Computed values

PBEsol run on tetragonal CoPt2NiAl4 (I4mm), -1% biaxial strain in the (001) plane finished: volume = 13 Å³ per atom